Q: What does DFT-r2SCAN give for an O vacancy with added 2 H near the interface of amorphous HfO2 on amorphous InGa3Zn2O8 (0.1 Å into the amorphous HfO2 from interface 2) (remark: one site in one model; the passivant doesn't stay bonded at the defect; this method missed its lab check)?
A: The bond length O-H (q = +4) is 0.970 Å, the harmonic-approximation O-H stretch wavenumber ν̃ at q = +4 is 3671 cm⁻¹, the anharmonic O-H stretch LVM frequency, charge state +4 is 3489 cm⁻¹, the harmonic O–D stretching frequency, charge state +4 is 2672 cm⁻¹ and the anharmonic O–D stretching-mode wavenumber (q = +4) is 2575 cm⁻¹.

Task: estimate the HSE06-D3(BJ)//r²SCAN+rVV10 result for the reaction N-H* + Ru(tmm)(CO)3 → N-Ru(CO)3(tmm·H)* (Ru(tmm)(CO)3 = tricarbonyl(trimethylenemethane)ruthenium) at a full inhibitor layer of benzotriazole (bound by benzotriazole + NH2* → C6H4N3* + NH3; 3.4 per nm²) on amorphous Si3N4 surface with 4.3 NH2 nm⁻² and 4.3 NH nm⁻² (slab cell with a surface area of 1.16 nm²) (remark: not checked against measurements; a higher saddle may lie on the way; from a constrained structure, not a true saddle; its edge-sharing tetrahedra may be unusually reactive; one patch of a glass that a learned potential made; the slab has a lower form; the true top may be higher).
Answer: apparent activation energy relative to the separated reactants 2.55 eV, energy barrier with respect to the adsorbed state 3.18 eV and change in transition-state energy due to the inhibitor (inhibited − uninhibited, most favorable site on each) 2.20 eV

Q: What does transition-state theory on optB88-vdW//r²SCAN+rVV10 give for the reaction W(CO)6 → W(CO)5* + CO on amorphous SiO2 with 4.1 OH per nm² (1.45 nm² cell, gas at 10 Pa) (remark: r2SCAN+rVV10 missed its lab check on sticking probabilities; one patch of a glass that a learned potential made; the slab has a lower form)?
A: The log10(net TOF / s⁻¹) at 150 °C, without competing reactions is -5.3, the log10(net TOF / s⁻¹) at 250 °C, without competing reactions is -4.4, the log10(net TOF / s⁻¹) at 350 °C, without competing reactions is -3.8 and the log10(net TOF / s⁻¹) at 450 °C, without competing reactions is -3.3.

Q: What does r²SCAN-D4//ωB97X-D3(BJ) give for the gas-phase ion-pair formation e⁻ + NiCp(OH) → NiCp⁺ + OH⁻ + e⁻ (remark: not checked against measurements)?
A: The 0 K thermochemical threshold energy is 9.33 eV.

Q: What does rev-vdW-DF2 give for SiI2N(CH3)2* → N(CH3)2* + SiI2* on the Si-terminated TiSi(210) surface (b < c < a) (remark: not checked against measurements; a bond is so stretched that an adsorbate may be little more than its pieces)?
A: The ΔE_rxn (species adsorbed separately) is 0.15 eV.

Task: estimate the a collision-limit estimate on ωB97M-V//PBE0-D3(BJ) with Lindemann falloff result for the gas-phase reaction TaCp(CO)4 → Ta(CO)4 + Cp (remark: not checked against measurements).
Answer: log k upper limit (base 10, k in s⁻¹) at 300 °C and 100 Pa N2 -27.3

Q: What does r²SCAN with HSE06 band edges give for an As interstitial in Si2CN4 (Aea2, no. 41) (remark: a lower state may be missing; the host's gap may be too narrow)?
A: The ε(+/0) − Ev is 2.23 eV, the donor ionization energy (+/0) is 3.54 eV, the acceptor ionization energy (0/-) is 2.95 eV and the Ec − ε(0/-) is 2.83 eV.

Task: estimate the ωB97M-V/C-PCM//B3LYP-D4 result for the reaction of HCl with GeH2(SiH3)–OH (model compound for SiGe) that cleaves the Ge–O linkage in aqueous solution (associative reaction path, 1 M etchant as a preformed complex, 3 added explicit waters) (remark: this method missed its lab check).
Answer: Gibbs energy of activation at 25 °C taken as the largest increase from the reactants or any preceding minimum 22.1 kJ mol⁻¹ and base-10 logarithm of the per-bond Eyring rate in s⁻¹ at 25 °C and a pre-associated etchant concentration of 1 mol L⁻¹ 8.9

Q: What does ωB97M-V//ωB97X-D3(BJ) give for gaseous Mg(O2CH) (name: (formato)magnesium)?
A: The cation energy change on optimisation from the neutral molecule's geometry is -0.15 eV and the anion energy change on optimisation from the neutral molecule's geometry is -0.15 eV.

Q: What does one-shot HSE06 on r²SCAN+rVV10 orbitals and geometries give for a free-standing (110) film of 6 cation layers cut from tetragonal (P42/nmc) HfO2 (indexed on a 3.6 × 3.6 × 5.2 Å cell, with 1 HF taken up on each face per 26 Å² cell) (remark: not checked against measurements; it may have no barrier to the lower form; sensitive to the arrangement of H; only metastable; the k-mesh can miss a band edge)?
A: The ionisation energy I (mean of top and bottom faces) is 8.52 eV, the electron affinity referenced to the mean vacuum level of the two surfaces is 2.63 eV and the calculated band gap Eg (counting any surface states) is 5.89 eV.

Task: estimate the optB88-vdW//r²SCAN+rVV10 result for the reaction Mo(MeCp)(CO)2(NO) → O* + C8H7MoNO2* (Mo(MeCp)(CO)2(NO) = dicarbonyl(methylcyclopentadienyl)(nitrosyl)molybdenum) at a full inhibitor layer of acetylacetone (enol) (bound by Hacac → C5H7O2* + ½ H2; 3.4 per nm²), less one molecule per cell, on clean TiN(100) surface (slab cell with a surface area of 1.78 nm²) (remark: not checked against measurements).
Answer: reaction energy with the products still adsorbed, referenced to the separated reactants -2.70 eV

Task: estimate the r²SCAN+rVV10 result for the etch reaction LaF3(s) + 2 C2H6(g) → LaF(C2H5)2(g) + 2 HF(g) of bulk LaF3 (P-3c1).
Answer: overall reaction energy, normalized per atom removed 10.14 eV